## low-cristobalite SiO2(101) carrying 4.9 single silanol (≡Si–OH) sites per nm², etch step (*O)3Si(SH) + HF(g) + H2O(g) → (*O)2SiF(SH) + *OH + H2O(g) (HF breaking the Si-O back bond, with H2O as the proton's relay), A_cell = 1.63 nm²
RPBE//r²SCAN+rVV10 results
remark: r2SCAN+rVV10 missed its lab check on barriers
activation barrier (from the adsorbed state): 1.66 eV
transition-state energy (relative to the separated reactants): 0.88 eV
reverse barrier (from the adsorbed products): 0.06 eV